r2SCAN gives Ni₂Er₂Si₃ (space group Cmcm) a clean-limit coherence length (r2SCAN) of 2345 nm, a r2SCAN London penetration depth λ_L in the clean limit of 99 nm, a r2SCAN-calculated λ × mean-squared phonon energy of 228 meV², an α²F-weighted log-average phonon energy from r2SCAN of 20.3 meV and a depairing current density J_d of the defect-free crystal of 0.00 MA/cm².